Computed values

the reaction cyclo[CCHCHCHCH]* → CHCHCHCHC* on Al/Ir-terminated IrAl(110) was studied in r2SCAN+rVV10//rev-vdW-DF2 (remark: not checked against measurements), where its reaction energy (each species adsorbed separately) equals 0.13 eV.

Within optB88-vdW//rev-vdW-DF2, the elementary step CNH$_2$* → CNH* + H* at the Co/Si-terminated (100) surface of CoSi (remark: not checked against measurements) is found to have a reaction energy (each species adsorbed separately) of -0.17 eV.

Within r2SCAN+rVV10//rev-vdW-DF2, the reaction CH3CH(O)CH2N(CH2)CH2* → CH3CH(O)CH2NCH2* + CH2* on Ni-terminated δ-Ni2Si(100) (axes b < a < c) (remark: not checked against measurements) is found to have a reaction energy (each species adsorbed separately) of 0.16 eV.

Within optB88-vdW//rev-vdW-DF2, *(CH$_3$)$_3$CNH + *O → *(CH$_3$)$_3$CN + *OH on Mo(110) (remark: not checked against measurements) is found to have a reaction energy (each species adsorbed separately) of -0.01 eV.

the reaction Mo(N(CH3)2)4* → Mo(N(CH3)2)3* + N(CH3)2* on Si-terminated Mo3Si(110) was studied in r2SCAN+rVV10//rev-vdW-DF2 (remark: this method puts whole depositions too far uphill; an adsorbed state has a lower form, perhaps behind a barrier), where its reaction energy (each species adsorbed separately) equals -3.18 eV.

CH$_3$(ads) → CH$_2$(ads) + H(ads) on Al-terminated Al$_3$Ti(110) was studied in RPBE//rev-vdW-DF2 (remark: not checked against measurements), where its reaction energy (each species adsorbed separately) equals 0.50 eV.

The reaction RuCpEt(CO)2 → Ru(C5H5)Et(CO)* + CO (RuCpEt(CO)2 = dicarbonyl(cyclopentadienyl)(ethyl)ruthenium) on a-Al$_2$O$_3$ (7.2 OH/nm²) (A = 1.11 nm² per cell) was studied in optB88-vdW//r2SCAN+rVV10 (remark: not checked against measurements; one patch of a glass that a learned potential made; the slab has a lower form), where its reaction energy (from the separated reactants to the adsorbed products) equals 0.33 eV, its reaction energy (from the separated reactants to the separated products) equals 0.70 eV, its reaction energy (from the separated reactants to the separated products, with the surface annealed) equals 0.62 eV and its desorption energy of the gaseous product equals 0.37 eV.

Within ωB97M-V//r2SCAN+rVV10, the reaction [C2H3O2]* + Ru(EtCp)(dmpd) → dmpd* + [C2H3O2]Ru(EtCp)* (Ru(EtCp)(dmpd) = (2,4-dimethylpentadienyl)(ethylcyclopentadienyl)ruthenium) at a full inhibitor layer of acetic acid (bound by AcOH + OH* → C2H3O2* + H2O; 3.4 per nm²) on a-SiO$_2$ (4.1 OH/nm²) (A = 1.45 nm² per cell) (remark: not checked against measurements; one patch of a glass that a learned potential made; the slab has a lower form) is found to have a reaction energy (from the separated reactants to the adsorbed products) of 0.23 eV and a reaction energy (from the separated reactants to the separated products) of 1.91 eV.

HCOOH* → HCOO* + H* on Ru(0001) precovered with 9.8 CO/nm² (in-plane cell area 1.02 nm²) was studied in rev-vdW-DF2 (remark: not checked against measurements), where its reaction energy (each species adsorbed separately) equals -0.42 eV.

The reaction H* + H* → H2(g) (recombinative desorption) at neighbouring atoms of two dimers in one row (Ge-H and Ge-H) on H-covered Ge(001)-2×1 (2.56 nm² cell) was studied in HSE06-D3(BJ)//r2SCAN+rVV10 (remark: not checked against measurements), where its reaction energy (to the separated products) equals 1.67 eV, its reaction energy (to the adsorbed products, before desorption) equals 1.63 eV and its desorption energy of the gaseous product equals 0.04 eV.

Within RPBE//r2SCAN+rVV10, the etch step *TaCl3 + *Cl → TaCl4(g) (the Ta is an adatom, and takes Cl from the terrace) on Ta(110) with a terrace Cl coverage of 4.9 nm⁻² (surface area of 1.23 nm² per cell) (remark: not checked against measurements; the product is barely a minimum) is found to have a reaction energy (to the adsorbed products, before desorption) of 0.43 eV.

Ta(NH)I$_4$* → Ta(HI)NI$_3$* on the N-terminated ε-TaN(10$\bar{1}$1) surface was studied in optB88-vdW//rev-vdW-DF2 (remark: this method puts whole depositions too far uphill), where its reaction energy (each species adsorbed separately) equals 2.18 eV.

The etch step (*Si)2(*SiH)SiH + Br2(g) → (*Si)2(*SiH)SiBr + HBr(g) (Br2 replacing H) on (2×1) Si(100) with H on every dimer atom, one each (surface area of 1.18 nm² per cell) was studied in r2SCAN+rVV10 (remark: not checked against measurements; other bonds change too), where its reaction energy (from the separated reactants to the separated products) equals -1.97 eV, its reaction energy (from the separated reactants to the adsorbed products, before desorption) equals -2.17 eV and its desorption energy of the gaseous product equals 0.20 eV.

decomposition of adsorbed CHCCH to adsorbed CHC and adsorbed CH on N/Ti-terminated TiN(100) was studied in RPBE//rev-vdW-DF2 (remark: not checked against measurements), where its reaction energy (each species adsorbed separately) equals 1.24 eV.

Within rev-vdW-DF2, the reaction Al(N(CH3)2)2(acac)* → Al(N(CH3)2)(acac)* + N(CH3)2* on Al/Ni-terminated NiAl(110) (acac: acetylacetonate) (remark: this method puts whole depositions too far uphill) is found to have a reaction energy (each species adsorbed separately) of -0.13 eV.

the reaction Rh(cod)* → Rh(cyclo[CCH2CH2CHCHCH2CH2CH])* + H* on Rh(211) (cod: 1,5-cyclooctadiene) was studied in RPBE//rev-vdW-DF2 (remark: this method puts whole depositions too far uphill), where its reaction energy (each species adsorbed separately) equals -0.15 eV.

Within r2SCAN+rVV10, the reaction Si-O + H2 → Si-H + H-O of one molecule with one Si-O bond in amorphous Si$_{28}$B$_6$P$_4$O$_{75}$ (BPSG, 3 B : 2 P : 14 Si) (3 typical bonds, averaged) (remark: this method missed its lab check on reaction energies; the glass is a bond-switching model) is found to have a reaction energy (from the free gas and the empty glass, negative if favourable) of 1.32 eV.

the elementary step AlH$_2$* → AlH* + H* at the Al/Co-terminated (110) surface of CoAl was studied in r2SCAN+rVV10//rev-vdW-DF2 (remark: this method puts whole depositions too far uphill; the slab's lower magnetic state isn't used), where its reaction energy (each species adsorbed separately) equals -0.08 eV.

Within RPBE//rev-vdW-DF2, the reaction PH* → H* + P* on Si-terminated tetragonal MoSi2(112) (remark: not checked against measurements; the surface itself rearranges) is found to have a reaction energy (each species adsorbed separately) of -0.82 eV.

Within rev-vdW-DF2//r2SCAN+rVV10, the reaction O-H* + Hf(NMe2)4 → O-Hf(NMe2)3* + HNMe2 (Hf(NMe2)4 = tetrakis(dimethylamido)hafnium) at a full inhibitor layer of (dimethylamino)trimethylsilane (bound by SiMe3(NMe2) + H* → SiC3H9* + C2H7N; 2.5 per nm²) on disordered RuO$_2$ layer on Ru(0001), with 3.8 OH per nm² (a model of ruthenium's native oxide) (A = 1.57 nm² per cell) (remark: not checked against measurements; a surface atom is drawn up, over an unknown barrier; its electronic state is in doubt; one patch of a glass that a learned potential made) is found to have a reaction energy (from the separated reactants to the adsorbed products) of -0.58 eV.

Within ωB97M-V//r2SCAN+rVV10, the reaction CH3O3S* + H* → MeSO3H at a full inhibitor layer of methanesulfonic acid (bound by MeSO3H + NH2* → CH3SO3* + NH3; 3.4 per nm²) on amorphous Si$_3$N$_4$, surface groups: 4.3 NH$_2$/nm² + 4.3 NH/nm² (A = 1.16 nm² per cell) (remark: r2SCAN+rVV10 missed its lab check on layers' densities and losses; its edge-sharing tetrahedra may be unusually reactive; one patch of a glass that a learned potential made; the slab has a lower form) is found to have a reaction energy (to the adsorbed products) of 3.24 eV, a reaction energy (to the separated products) of 4.44 eV and a desorption energy of the gaseous product of 1.20 eV.

Within optB88-vdW//rev-vdW-DF2, the elementary step SiCl$_3$* → SiCl$_2$* + Cl* on the Ru/Si-terminated (110) surface of RuSi in the CsCl structure type (remark: not checked against measurements) is found to have a reaction energy (each species adsorbed separately) of 0.44 eV.

the reaction CH2OH* → HCHO* + H* on Ni/Si-terminated NiSi(010) (axes b < a < c) was studied in optB88-vdW//rev-vdW-DF2 (remark: not checked against measurements), where its reaction energy (each species adsorbed separately) equals -0.89 eV.

Within r2SCAN+rVV10, the reaction Zr-O + NH3 → Zr-NH2 + H-O of one molecule with one Zr-O bond in ZrO$_2$ in the amorphous state (3 typical bonds, averaged) (remark: this method missed its lab check on reaction energies; a learned potential made the glass; the search is unsure in glasses with a metal; at some sites the attacked bond doesn't fully break; at some sites it includes a lasting rearrangement of the glass) is found to have a reaction energy (from the free gas and the empty glass, negative if favourable) of 1.77 eV.